Calculated properties

orthorhombic TaAl in Cmmm by WC → electronic DOS in a window of about ±0.2 eV centered on the Fermi energy 0.361 states/eV per atom, mean Fermi speed 5.668 10⁵ m/s